Calculated properties

* Dy2OS2 in P21/c: r2SCAN shifted to the HSE06 gap long-wavelength refractive index 2.37, high-frequency dielectric constant 5.62, RI at 589 nm 2.47, static electronic birefringence 0.069, double refraction for 589 nm light 0.080, Abbe value 19
* K6Ti2O7 in P21/c: r2SCAN shifted to the HSE06 gap long-wavelength refractive index 1.67, high-frequency dielectric constant 2.80, RI at 589 nm 1.70, static electronic birefringence 0.038, double refraction for 589 nm light 0.040, Abbe value 35
* monoclinic Li₂VF₅ in C2/c: r2SCAN+U shifted to the HSE06 gap long-wavelength refractive index 1.48, high-frequency dielectric constant 2.20, RI at 589 nm 1.49, static electronic birefringence 0.053, double refraction for 589 nm light 0.056, Abbe value 70
* tetragonal Rb₂KTiOF₅ in I4mm: r2SCAN shifted to the HSE06 gap long-wavelength refractive index 1.52, high-frequency dielectric constant 2.31, RI at 589 nm 1.53, static electronic birefringence 0.110, double refraction for 589 nm light 0.120, Abbe value 58
* tetragonal Rb₂MnH₅ in P4/mmm: r2SCAN shifted to the HSE06 gap long-wavelength refractive index 1.78, high-frequency dielectric constant 3.17, RI at 589 nm 1.89, static electronic birefringence 0.205, double refraction for 589 nm light 0.312, E_onset (direct absorption, α = 1/μm) 2.50 eV
* monoclinic AgBSe₂ in P2₁: r2SCAN shifted to the HSE06 gap long-wavelength refractive index 2.59, high-frequency dielectric constant 6.72, RI at 589 nm 3.08, static electronic birefringence 0.459, double refraction for 589 nm light 0.908, E_onset (direct absorption, α = 1/μm) 1.98 eV
* orthorhombic ZrGeF₆ in Cmme: r2SCAN+rVV10 shifted to the HSE06 gap long-wavelength refractive index 1.68, high-frequency dielectric constant 2.81, RI at 589 nm 1.70, static electronic birefringence 0.048, double refraction for 589 nm light 0.050, Abbe value 45
* monoclinic CaMnInCl₅ in C2/c: r2SCAN+U+rVV10 shifted to the HSE06 gap long-wavelength refractive index 1.80, high-frequency dielectric constant 3.23, RI at 589 nm 1.84, static electronic birefringence 0.035, double refraction for 589 nm light 0.037, Abbe value 25
* Cu(NH3)2CO3 in P21/c: r2SCAN+rVV10 shifted to the HSE06 gap long-wavelength refractive index 1.65, high-frequency dielectric constant 2.74, RI at 589 nm 1.68, static electronic birefringence 0.164, double refraction for 589 nm light 0.182, Abbe value 37
* ZnInGaTeSe3 in P1: r2SCAN+rVV10 shifted to the HSE06 gap long-wavelength refractive index 2.68, high-frequency dielectric constant 7.19, RI at 589 nm 3.02, static electronic birefringence 0.032, double refraction for 589 nm light 0.109, E_onset (direct absorption, α = 1/μm) 2.14 eV
* tetragonal Mg₃₀ZnCoO₃₂ in P4/mmm: r2SCAN+U shifted to the HSE06 gap long-wavelength refractive index 1.70, high-frequency dielectric constant 2.90, RI at 589 nm 1.72, static electronic birefringence 0.000, double refraction for 589 nm light 0.000, Abbe value 65
* Ba3Cu2O5 in Immm: r2SCAN shifted to the HSE06 gap long-wavelength refractive index 2.35, high-frequency dielectric constant 5.54, RI at 589 nm 2.72, static electronic birefringence 0.814, double refraction for 589 nm light 1.493, E_onset (direct absorption, α = 1/μm) 2.78 eV
* langasite-type barium tantalum gallium silicate: r2SCAN shifted to the HSE06 gap long-wavelength refractive index 1.78, high-frequency dielectric constant 3.18, RI at 589 nm 1.81, static electronic birefringence 0.031, double refraction for 589 nm light 0.034, Abbe value 49
* monoclinic TlRuH₂F₈ in C2/m: r2SCAN+rVV10 shifted to the HSE06 gap long-wavelength refractive index 1.73, high-frequency dielectric constant 2.98, RI at 589 nm 1.81, static electronic birefringence 0.171, double refraction for 589 nm light 0.295, E_onset (direct absorption, α = 1/μm) 2.80 eV
* tetragonal ErYCu₂O₂S₂ in P4mm: r2SCAN shifted to the HSE06 gap long-wavelength refractive index 2.48, high-frequency dielectric constant 6.13, RI at 589 nm 2.61, static electronic birefringence 0.101, double refraction for 589 nm light 0.137, E_onset (direct absorption, α = 1/μm) 2.72 eV
* tetragonal Cs₃Na₂I₃Cl₂ in I4/mmm: r2SCAN shifted to the HSE06 gap + spin-orbit coupling long-wavelength refractive index 1.69, high-frequency dielectric constant 2.84, RI at 589 nm 1.72, static electronic birefringence 0.006, double refraction for 589 nm light 0.006, Abbe value 29
* Sr2ZnSi2O7 in P-421m: r2SCAN shifted to the HSE06 gap long-wavelength refractive index 1.65, high-frequency dielectric constant 2.73, RI at 589 nm 1.67, static electronic birefringence 0.006, double refraction for 589 nm light 0.006, Abbe value 67
* tetragonal HgCdTe₂ in P4̄m2: r2SCAN+rVV10 shifted to the HSE06 gap long-wavelength refractive index 3.10, high-frequency dielectric constant 9.58, RI at 589 nm 3.43, static electronic birefringence 0.015, double refraction for 589 nm light 0.024, E_onset (direct absorption, α = 1/μm) 0.76 eV
* tetragonal CaCdFeF₆ in P4₂nm: r2SCAN+U shifted to the HSE06 gap long-wavelength refractive index 1.50, high-frequency dielectric constant 2.26, RI at 589 nm 1.52, static electronic birefringence 0.022, double refraction for 589 nm light 0.025, Abbe value 58
* Cs₂NaEuCl₆ double perovskite: r2SCAN+rVV10 shifted to the HSE06 gap long-wavelength refractive index 1.67, high-frequency dielectric constant 2.78, RI at 589 nm 1.72, E_onset (direct absorption, α = 1/μm) 2.62 eV, computed E_onset − Eg 0.09 eV, E_onset (direct absorption, α = 10/μm) 7.75 eV
* orthorhombic CsCeHgS₃ in Cmcm: r2SCAN+rVV10 shifted to the HSE06 gap long-wavelength refractive index 2.09, high-frequency dielectric constant 4.37, RI at 589 nm 2.15, static electronic birefringence 0.138, double refraction for 589 nm light 0.154, Abbe value 26
* monoclinic BaAsS₃ in P2₁/c: r2SCAN+rVV10 shifted to the HSE06 gap long-wavelength refractive index 2.30, high-frequency dielectric constant 5.30, RI at 589 nm 2.43, static electronic birefringence 0.075, double refraction for 589 nm light 0.064, Abbe value 12
* orthorhombic LiCaBi in Pnma: r2SCAN+rVV10 shifted to the HSE06 gap long-wavelength refractive index 3.21, high-frequency dielectric constant 10.3, RI at 589 nm 4.14, static electronic birefringence 0.041, double refraction for 589 nm light 0.212, E_onset (direct absorption, α = 1/μm) 1.68 eV
* monoclinic RbAg₃Te₂ in C2/m: r2SCAN+rVV10 shifted to the HSE06 gap long-wavelength refractive index 2.86, high-frequency dielectric constant 8.19, RI at 589 nm 3.19, static electronic birefringence 0.161, double refraction for 589 nm light 0.532, E_onset (direct absorption, α = 1/μm) 1.24 eV